DFT results

hexagonal AgDyGe (space group P-62m, No. 189) / r2SCAN (remark: metallic, and in good metals electrons carry most of the heat) / bulk over shear modulus 1.62 / longitudinal sound speed 4.27 km/s / transverse sound speed 2.48 km/s / mean sound speed 2.76 km/s / Debye temperature 300 K / minimum lattice thermal conductivity 0.69 W/(m K)
orthorhombic PtRhZr2 (space group Amm2, No. 38) / r2SCAN (remark: metallic, and in good metals electrons carry most of the heat) / bulk over shear modulus 3.99 / longitudinal sound speed 4.63 km/s / transverse sound speed 2.01 km/s / mean sound speed 2.27 km/s / Debye temperature 255 K / minimum lattice thermal conductivity 0.68 W/(m K)